Calculated properties

hybrid DFT (HSE06) run on defect complex of an oxygen vacancy and an added hydrogen atom near the a-La2O3/a-SiO2 heterointerface, in the amorphous La2O3, 0.5 Å away from interface 1 (remark: one site in one model; not checked against measurements) finished: binding energy (positive if bound) relative to interstitial H 3.5 Å into the amorphous SiO2 (Fermi level at mid-gap of amorphous La2O3) = 0.95 eV